formula, symmetry, functional, result
Sc5Ir4Au, P4/mmm, DFT (r2SCAN), average Bader volume of Sc 9.8 Å³; average Bader volume of Ir 24.2 Å³; average Bader volume of Au 25.7 Å³
BeLuNaSe3, Cmcm, DFT (r2SCAN), "mh* along a 0.23 m₀; m*h,b 3.8 m₀; hole effective mass along [001] 18 m₀"
BLa2Pt8, Amm2, DFT (r2SCAN), CIELAB lightness L* 82; CIELAB red-green coordinate a* 1; CIELAB yellow-blue coordinate b* 5; chroma C* 5
MgPt14Ti, P4/mmm, DFT (r2SCAN), reflectivity (450 nm) 68 %; reflectivity (550 nm) 74 %; reflectivity (633 nm) 72 %; reflectivity (650 nm) 72 %
Fr2I6LaLi, Fm-3m, r2SCAN+rVV10, ΔEf -1.69 eV/atom
Cs4Pu3Si4O17, P1, r2SCAN+U, closest Si–O contact distance 1.62 Å; closest Pu–O contact distance 1.98 Å; closest Cs–O contact distance 2.97 Å
CeLi2O6Te, R-3, DFT (r2SCAN), average Bader volume of Li 3.0 Å³; average Bader volume of Ce 16.1 Å³; average Bader volume of Te 8.4 Å³; average Bader volume of O 14.7 Å³
Pt2Sc3Si4, C2/m, DFT (r2SCAN), density of states at the Fermi level 0.38 per eV per atom
perovskite KCuF3, I4/mcm, DFT (r2SCAN), me* (∥ ab) 9.0 m₀; me* along c 1.4 m₀
InW3O9, P6mm, r2SCAN+U, reflectivity (450 nm) 21 %; reflectivity (550 nm) 17 %; reflectivity (633 nm) 10 %; reflectivity (650 nm) 9 %
AgGdTl, P-6m2, DFT (r2SCAN), average Bader charge of Gd 1.42 e; average Bader charge of Ag -0.63 e; average Bader charge of Tl -0.79 e
As4Ca3Cu3O16, P21/c, DFT (r2SCAN), net magnetic moment μ 0.04 Bohr magnetons per atom
BaIn6La, Pmm2, DFT (r2SCAN), volume-normalized absorption cross section of a small nanosphere in water (400–700 nm) 14 μm²/μm³; volume-normalized absorption cross section of a small nanosphere in water (700–1350 nm) 3.8 μm²/μm³
Cl5FTl2U, Cm, r2SCAN+rVV10, absolute difference between majority- and minority-spin VBM energies 2.08 eV; CBM offset between the two spin channels 0.65 eV
ZrSnS4, Pmn21, r2SCAN+rVV10 shifted to the HSE06 gap, real part of the refractive index for E ∥ a at 589 nm 3.55; refractive index nb at 589 nm 3.60; index of refraction for c-polarized light (589 nm) 2.83
Lu3Ni5O12, Ia-3d, r2SCAN+U, band-gap shift per unit pressure 1.6 meV/GPa; computed band gap volume deformation potential -0.27 eV; computed derivative of the smallest direct gap with respect to ln V -0.62 eV; logarithmic volume derivative of the magnetic moment 0.51; incompressibility K 174 GPa